First-principles data

Calculations on Ca1 Ga1 P1 (space group P4/nmm) with SevenNet-l3i5 (machine-learned potential) yield a bulk modulus B_0 of 40 GPa.
With PET-OMat-S (machine-learned potential), we obtain for Hf1 In1 Ni1 Pt1 (space group F-43m) a bulk modulus B_0 of 161 GPa.
With PBEsol, we obtain for KHgSb (space group P63/mmc) a bulk modulus B_0 of 24 GPa.
With MACE-MPA-0 (machine-learned potential), we obtain for Na2ScO6I (space group R-3) a bulk modulus B_0 of 100 GPa.
With PET-OMat-S (machine-learned potential), we obtain for Ga2 Mg6 N1 (space group Fm-3m) a bulk modulus B_0 of 52 GPa.
Calculations on In1 Ni5 (space group P-62m) with PBEsol yield a bulk modulus B_0 of 184 GPa.
Calculations on Al2 Mg1 Se4 (space group I-42m) with PBEsol yield a bulk modulus B_0 of 39 GPa.
Calculations on In2 Se4 Sn1 (space group C2/m) with PBEsol yield a bulk modulus B_0 of 43 GPa.
Calculations on Mo1 N2 Ti1 (space group P-6) with PET-OMAD-S (machine-learned potential) yield a bulk modulus B_0 of 280 GPa.
Calculations on Al1 O4 V1 (space group F-43m) with LDA yield a bulk modulus B_0 of 101 GPa.
Calculations on Ba2Cd2O2SeTe (space group P3m1) with PBEsol yield a bulk modulus B_0 of 47 GPa.
With GFN1-xTB (tight binding), we obtain for Mo2 S7 Se1 W2 (space group P3m1) (remark: doubtful: it relaxed to a cell whose proportions differ from the given one's by over 8%) a bulk modulus B_0 of 58 GPa.
With PBEsol, we obtain for Al1 Ga1 La1 Zn2 (space group Imm2) a bulk modulus B_0 of 83 GPa.
With SevenNet-l3i5 (machine-learned potential), we obtain for Cl1 Cs2 K1 O1 (space group P4/mmm) a bulk modulus B_0 of 15 GPa.
With PET-MAD-S 1.6 (machine-learned potential), we obtain for TaMoRuPt (space group Pmmm) a bulk modulus B_0 of 252 GPa.
Calculations on Cu6 Ga1 Hf1 (space group P4/mmm) with PET-OMat-S (machine-learned potential) yield a bulk modulus B_0 of 125 GPa.
With PBEsol, we obtain for Al1 In1 Zr2 (space group Cmmm) a bulk modulus B_0 of 108 GPa.
Calculations on Ba1 Sn2 Sr1 Te4 (space group P2/m) with PET-OMat-S (machine-learned potential) yield a bulk modulus B_0 of 34 GPa.
With PET-OMat-S (machine-learned potential), we obtain for Al1 Cu1 In4 Se8 (space group P-42m) a bulk modulus B_0 of 28 GPa.
With r2SCAN, we obtain for Ge2 Nb1 (space group I4/mmm) a bulk modulus B_0 of 152 GPa.
With HSE06+D3(BJ), we obtain for In6 S2 Se1 Te3 (space group P1) a bulk modulus B_0 of 35 GPa.
With PBEsol, we obtain for I2 In1 Rb1 (space group C2/c) a bulk modulus B_0 of 13 GPa.
Calculations on Ga2 In1 Se2 Te1 (space group P3m1) with rVV10 yield a bulk modulus B_0 of 29 GPa.
With PBEsol, we obtain for InGa5P6 (space group Pmm2) a bulk modulus B_0 of 81 GPa.
Calculations on Cu1 Mn1 O6 Sr4 (space group C2/m) with HSE06 yield a bulk modulus B_0 of 90 GPa.
Calculations on Ag1 In1 La4 S8 (space group F-43m) with PET-OMAD-S (machine-learned potential) yield a bulk modulus B_0 of 54 GPa.
Calculations on ZnHg4Se4Te (space group I-4m2) with Stillinger-Weber (force field) yield a bulk modulus B_0 of 51 GPa.
With LDA, we obtain for Cr2 Nb1 W1 (space group Fm-3m) a bulk modulus B_0 of 276 GPa.
With PBEsol, we obtain for Nb2 Ru1 Ta1 (space group F-43m) a bulk modulus B_0 of 231 GPa.
With PBEsol, we obtain for Ga1 Sn2 (space group C2/m) a bulk modulus B_0 of 54 GPa.
Calculations on AgHf2Ti (space group P4/mmm) with HISS yield a bulk modulus B_0 of 115 GPa.
Calculations on Li1 N1 Zn1 (space group F-43m) with PBEsol yield a bulk modulus B_0 of 126 GPa.